| compound | symmetry | case | functional | remark | result |
|---|---|---|---|---|---|
| Sr3TiFe2O9 | No. 123 | -1.6% uniaxial deformation along [110] | HSE06 | - | largest on-site spin moment 3.680 μ_B |
| In3Ga5As8 | R3m | R3m order with 12% unlike pairs | mBEEF | doubtful: it includes the strain energy of another functional's geometry | enthalpy of formation -0.36 eV per atom |
| PdSn3 | No. 64 | (001) biaxial strain, ε = +0.5% | r2SCAN | - | density of states within about 0.4 eV of the Fermi energy 0.356 states/eV per atom; E_strained − E_unstrained 0.445 meV atom⁻¹; direction-averaged in-plane stress σ_ip (positive for tension) 0.626 GPa |
| AgMnSi | P4/nmm | - | LDA | - | net magnetization 0.65 μ_B/atom |